Computed values

amorphous oxide of In and Zn in the atomic ratio 5:1, In atom (bonded to 6 O at 2.10 to 2.29 Å) (the lower in coupling of 2 such), pristine, quenched model 6 by DFT-r2SCAN (remark: such values missed their lab check, which had only other elements; a learned potential made the glass) -> ¹¹⁵In C_Q -145 MHz, quadrupole asymmetry parameter η 0.67
amorphous phase of In-Ga-Zn-O with 2:1:3 cation stoichiometry, In atom (bonded to 6 O at 2.15 to 2.36 Å), pristine, quenched model 4 by HSE06 on r2SCAN geometries (remark: such values missed their lab check, which had only other elements; a learned potential made the glass) -> ¹¹⁵In C_Q 203 MHz
amorphous oxide of In and Ga in the atomic ratio 3:1, In atom (bonded to 6 O at 2.14 to 2.27 Å), pristine, quenched model 5 by DFT-r2SCAN (remark: such values missed their lab check, which had only other elements; a learned potential made the glass) -> ¹¹⁵In C_Q 127 MHz, quadrupole asymmetry parameter η 0.77
amorphous phase of In-Ga-Zn-O with 2:1:2 cation stoichiometry, In atom (bonded to 6 O; 3.73 Å from the defect) at an O vacancy holding one H (charge -1; as H on metal; the missing O was bonded to 1 Ga and 3 Zn; nearest metals Zn at 1.7 Å, Ga at 2.1 Å, Zn at 2.5 Å, Zn at 2.8 Å and In at 2.8 Å) by HSE06 on r2SCAN geometries (remark: such values missed their lab check, which had only other elements; a learned potential made the glass; it may ionize in a larger cell; metals trap two of the electrons, and in HSE06 such forms are almost never as stable as charge +1) -> ¹¹⁵In C_Q 215 MHz
amorphous phase of In-Ga-Zn-O with 4:1:1 cation stoichiometry, In atom (bonded to 5 O; 3.15 Å from the defect) at an O vacancy (charge +2; the missing O was bonded to 4 In; nearest metals In at 2.0 Å, In at 2.3 Å, In at 2.5 Å, In at 2.6 Å and In at 3.1 Å) by HSE06 on r2SCAN geometries (remark: such values missed their lab check, which had only other elements; a learned potential made the glass; includes a lasting rearrangement of the glass) -> ¹¹⁵In C_Q 367 MHz
amorphous In2O3 (a-In2O3), In atom (bonded to 5 O at 2.04 to 2.22 Å), pristine, quenched model 7 by DFT-r2SCAN (remark: such values missed their lab check, which had only other elements; a learned potential made the glass) -> ¹¹⁵In C_Q -168 MHz, quadrupole asymmetry parameter η 0.57
amorphous In-Zn oxide (In:Zn = 1:2), In atom (bonded to 6 O; 3.85 Å from the defect) at an O vacancy with two H 4.3 Å away (charge 0; as two H on metals; the missing O was bonded to 4 In; the metals nearest to the vacant site are In at 2.2 Å, In at 2.7 Å, In at 2.7 Å, In at 2.9 Å and Zn at 3.0 Å) by HSE06 on r2SCAN geometries (remark: such values missed their lab check, which had only other elements; a learned potential made the glass; includes a lasting rearrangement of the glass) -> ¹¹⁵In C_Q 212 MHz
amorphous phase of In-Ga-Zn-O with 1:4:1 cation stoichiometry, In atom (bonded to 5 O; 3.08 Å from the defect) at interstitial H (charge -1; as H on metal; nearest metals Zn at 1.8 Å, In at 1.9 Å, Ga at 2.9 Å, Zn at 2.9 Å and In at 3.1 Å) by DFT-r2SCAN (remark: such values missed their lab check, which had only other elements; a learned potential made the glass; usually not the lowest form at this charge) -> ¹¹⁵In C_Q 311 MHz, quadrupole asymmetry parameter η 0.58
amorphous In-Zn oxide (In:Zn = 1:5), In atom (bonded to 6 O; to 5 O without the defect; 3.92 Å from the defect) at interstitial H (charge -1; as H on metal; nearest metals Zn at 1.6 Å, Zn at 1.7 Å, Zn at 2.4 Å, Zn at 2.5 Å and In at 3.1 Å) by HSE06 on r2SCAN geometries (remark: such values missed their lab check, which had only other elements; a learned potential made the glass; usually not the lowest form at this charge) -> ¹¹⁵In C_Q -126 MHz
amorphous In-Ga-Zn oxide (In:Ga:Zn = 1:2:1), In atom (bonded to 5 O and 1 H; to 5 O without the defect; 1.95 Å from the defect) at an O vacancy holding one H (charge -1; as H on metal; the missing O was bonded to 1 In and 2 Ga; nearest metals Ga at 1.9 Å, In at 2.0 Å, Ga at 2.5 Å, Zn at 2.7 Å and In at 3.1 Å) by DFT-r2SCAN (remark: such values missed their lab check, which had only other elements; a learned potential made the glass; metals trap two of the electrons, and in HSE06 such forms are almost never as stable as charge +1; includes a lasting rearrangement of the glass) -> ¹¹⁵In C_Q -243 MHz, quadrupole asymmetry parameter η 0.68
amorphous phase of In-Ga-Zn-O with 3:1:1 cation stoichiometry, In atom (bonded to 5 O; 3.88 Å from the defect) at an O vacancy with one H 2.9 Å away (charge -1; as H on metal; the missing O was bonded to 2 In, 1 Ga and 1 Zn; the metals nearest to the vacant site are Ga at 1.4 Å, In at 2.0 Å, In at 2.2 Å, Zn at 2.4 Å and Ga at 3.2 Å) by HSE06 on r2SCAN geometries (remark: such values missed their lab check, which had only other elements; a learned potential made the glass; the structure isn't a minimum in HSE06; it may ionize in a larger cell; metals trap two of the electrons, and in HSE06 such forms are almost never as stable as charge +1) -> ¹¹⁵In C_Q 326 MHz
amorphous oxide of In and Zn in the atomic ratio 2:1, In atom (bonded to 5 O; 3.04 Å from the defect) at interstitial H (charge -1; as a hydroxyl; nearest metals Zn at 2.3 Å, Zn at 2.4 Å, Zn at 2.7 Å, In at 2.7 Å and In at 3.0 Å) by HSE06 on r2SCAN geometries (remark: such values missed their lab check, which had only other elements; a learned potential made the glass; it may ionize in a larger cell; metals trap two of the electrons, and in HSE06 such forms are almost never as stable as charge +1) -> ¹¹⁵In C_Q -208 MHz
amorphous oxide of In and Ga in the atomic ratio 1:2, In atom (bonded to 6 O; to 5 O without the defect; 3.40 Å from the defect) at an O vacancy holding one H (charge -1; as H on metal; the missing O was bonded to 3 Ga; nearest metals Ga at 2.0 Å, Ga at 2.0 Å, Ga at 2.6 Å, In at 3.2 Å and Ga at 3.3 Å) by LAK on r2SCAN geometries (remark: such values missed their lab check, which had only other elements; a learned potential made the glass; metals trap two of the electrons, and in HSE06 such forms are almost never as stable as charge +1) -> ¹¹⁵In C_Q -186 MHz
amorphous oxide of In and Zn in the atomic ratio 1:1, In atom (bonded to 5 O; 3.85 Å from the defect) at an O vacancy holding one H (charge -1; as H on metal; the missing O was bonded to 1 In and 2 Zn; nearest metals Zn at 1.8 Å, In at 2.4 Å, Zn at 2.4 Å, In at 3.4 Å and Zn at 3.7 Å) by LAK on r2SCAN geometries (remark: such values missed their lab check, which had only other elements; a learned potential made the glass; it may ionize in a larger cell; metals trap two of the electrons, and in HSE06 such forms are almost never as stable as charge +1) -> ¹¹⁵In C_Q 196 MHz
amorphous In-Ga-Zn oxide (In:Ga:Zn = 10:1:1), In atom (bonded to 6 O at 2.13 to 2.30 Å), defect-free, quenched sample 7 by DFT-r2SCAN (remark: such values missed their lab check, which had only other elements; a learned potential made the glass) -> ¹¹⁵In C_Q 211 MHz, quadrupole asymmetry parameter η 0.76
amorphous oxide of In and Ga in the atomic ratio 1:1, In atom (bonded to 6 O; 2.94 Å from the defect) at an O vacancy holding two H (charge +2; as one H on metal and a hydroxyl; the missing O was bonded to 3 Ga; nearest metals Ga at 1.9 Å, Ga at 2.0 Å, Ga at 2.4 Å, In at 3.3 Å and Ga at 3.3 Å) by DFT-r2SCAN (remark: such values missed their lab check, which had only other elements; a learned potential made the glass; the sign means little, as η is near 1) -> ¹¹⁵In C_Q 68 MHz, quadrupole asymmetry parameter η 0.96
amorphous In-Ga oxide (In:Ga = 2:1), In atom (with a share of the trapped electrons; neighbours O at 2.17, 2.19, 2.24 and 2.30 Å; nearest metal In at 2.86 Å; 5.88 Å from the defect) at interstitial H (charge -1; as a hydroxyl; nearest metals In at 2.6 Å, In at 2.6 Å, In at 2.8 Å, In at 2.9 Å and In at 3.3 Å) by HSE06 on r2SCAN geometries (remark: such values missed their lab check, which had only other elements; a learned potential made the glass; metals trap two of the electrons, and in HSE06 such forms are almost never as stable as charge +1; the sign means little, as η is near 1) -> ¹¹⁵In C_Q -243 MHz, quadrupole asymmetry parameter η 0.91
amorphous phase of In-Ga-Zn-O with 5:1:3 cation stoichiometry, In atom (bonded to 5 O; 2.36 Å from the defect) at an O vacancy (charge +2; the missing O was bonded to 2 In and 2 Zn; nearest metals Zn at 1.8 Å, Zn at 2.0 Å, In at 2.4 Å, In at 2.4 Å and Ga at 3.1 Å) by DFT-r2SCAN (remark: such values missed their lab check, which had only other elements; a learned potential made the glass; includes a lasting rearrangement of the glass) -> ¹¹⁵In C_Q 263 MHz, quadrupole asymmetry parameter η 0.20
amorphous phase of In-Ga-Zn-O with 1:3:6 cation stoichiometry, In atom (bonded to 5 O; 3.44 Å from the defect) at an O vacancy holding two H (charge +2; as one H on metal and a hydroxyl; the missing O was bonded to 1 Ga and 3 Zn; nearest metals Ga at 1.6 Å, Zn at 2.1 Å, Zn at 2.1 Å, Zn at 2.6 Å and In at 3.4 Å) by HSE06 on r2SCAN geometries (remark: such values missed their lab check, which had only other elements; a learned potential made the glass) -> ¹¹⁵In C_Q 159 MHz
amorphous phase of In-Ga-Zn-O with 3:2:1 cation stoichiometry, In atom (bonded to 6 O; 2.65 Å from the defect) at an O vacancy (charge +2; the missing O was bonded to 1 In, 1 Ga and 2 Zn; nearest metals Ga at 2.3 Å, Zn at 2.3 Å, Zn at 2.5 Å, In at 2.6 Å and Zn at 3.1 Å) by HSE06 on r2SCAN geometries (remark: such values missed their lab check, which had only other elements; a learned potential made the glass) -> ¹¹⁵In C_Q -220 MHz
amorphous phase of InGaZnO4 (3 K/ps quench), In atom (bonded to 6 O at 2.07 to 2.23 Å), pristine, quenched model 6 by HSE06 on r2SCAN geometries (remark: such values missed their lab check, which had only other elements; a learned potential made the glass) -> ¹¹⁵In C_Q 127 MHz
amorphous phase of In-Ga-Zn-O with 5:1:6 cation stoichiometry, In atom (bonded to 5 O; 3.41 Å from the defect) at interstitial H (charge -1; as H on metal; nearest metals Zn at 1.6 Å, Zn at 1.9 Å, In at 2.0 Å, Zn at 2.2 Å and In at 3.4 Å) by HSE06 on r2SCAN geometries (remark: such values missed their lab check, which had only other elements; a learned potential made the glass; usually not the lowest form at this charge) -> ¹¹⁵In C_Q 181 MHz
amorphous phase of In-Ga-Zn-O with 3:1:2 cation stoichiometry, In atom (with a share of the trapped electrons; neighbours O at 2.16, 2.23, 2.27, 2.28 and 2.36 Å; nearest metal In at 3.05 Å; 1.74 Å from the defect) at an O vacancy with one H 2.0 Å away (charge -1; as H on metal; the missing O was bonded to 3 In; the metals nearest to the vacant site are In at 1.7 Å, In at 1.7 Å, In at 2.2 Å, Ga at 3.6 Å and Ga at 3.6 Å) by LAK on r2SCAN geometries (remark: such values missed their lab check, which had only other elements; a learned potential made the glass; metals trap two of the electrons, and in HSE06 such forms are almost never as stable as charge +1) -> ¹¹⁵In C_Q -161 MHz, quadrupole asymmetry parameter η 0.59